{"compound": "bare AlN(10-10)", "system": "ordered monolayer of the carboxylic acid C7H5F9O2 (R-COOH → RCOO* + H*, R = 1H,1H,2H,2H-perfluorohexyl, H* on a surface anion)", "method": "optB88-vdW on rev-vdW-DF2 geometries", "remark": "this kind of calculation missed its lab check", "most stable coverage by energy per molecule (among 2.16, 2.59 and 3.24) [molecules/nm²]": 2.16}
{"compound": "AlAs (aluminum arsenide)", "space_group": "F-43m, cubic", "system": "Al primary knock-on atom (PKA), primary knock-on atom with 4 bonds to As, given 29.7 eV of kinetic energy along [-1 0.15 0.55], 46° from head-on with a bonded neighbor, aimed 1.1 Å wide of the As atom 4.6 Å ahead, one 144-atom simulation at 0 K", "method": "RPBE on r²SCAN geometries", "remark": "not checked against measurements", "stored energy of the relaxed damage [eV]": 10.40}